rhombohedral PtCa3O6 (R-3) by DFT (r2SCAN) => density of states at the Fermi level with spin-orbit coupling 0.30 per eV per atom, cohesive energy with SOC 5.02 eV atom⁻¹
monoclinic AuAg4Ba7 (Cm) by DFT (r2SCAN) => density of states at the Fermi level with spin-orbit coupling 0.71 per eV per atom
tetragonal U3Rb4Se10 (I4/mmm) by r2SCAN+rVV10 => density of states at the Fermi level with spin-orbit coupling 0.69 per eV per atom
Ba8Sb5S (I-4) by r2SCAN+rVV10 => density of states at the Fermi level with spin-orbit coupling 0.44 per eV per atom
tetragonal AuMgLaSi2 (I-4m2) by DFT (r2SCAN) => density of states at the Fermi level with spin-orbit coupling 0.28 per eV per atom
hexagonal Zr6MgTe2 (P-62m) by DFT (r2SCAN) => density of states at the Fermi level with spin-orbit coupling 0.41 per eV per atom
Au6Zn2In (C2/m) by DFT (r2SCAN) => density of states at the Fermi level with spin-orbit coupling 0.27 per eV per atom
orthorhombic Pt8Y2Sb (Amm2) by DFT (r2SCAN) => density of states at the Fermi level with spin-orbit coupling 0.43 per eV per atom
monoclinic Rb3Fr2F6 (C2/m) by DFT (r2SCAN) => density of states at the Fermi level with spin-orbit coupling 0.73 per eV per atom
YHfCu2Sn2 (P-3m1) by DFT (r2SCAN) => density of states at the Fermi level with spin-orbit coupling 0.32 per eV per atom
cubic InAgAu2 (Fm-3m) by DFT (r2SCAN) => density of states at the Fermi level with spin-orbit coupling 0.27 per eV per atom
rhombohedral PtPo (R-3m) by r2SCAN+rVV10 => density of states at the Fermi level with spin-orbit coupling 0.48 per eV per atom